Calculations on the Rh-C pair (Rh on Cu's site and interstitial C) in Cu [Fm-3m] (108-site supercell, 3.09 Å apart, sharing 3 host neighbours, C beside 6 Cu) with DFT (r2SCAN) yield a relaxation volume change ΔV_rel on pairing of -0.4 Å³, a maximum displacement d_max of the host atoms of 0.14 Å, a net Bader charge of rhodium of -0.40 e, a d_min(Rh-Cu) of 2.54 Å, a displacement of Rh from the ideal lattice site of 0.03 Å and a net Bader charge of carbon of -0.92 e.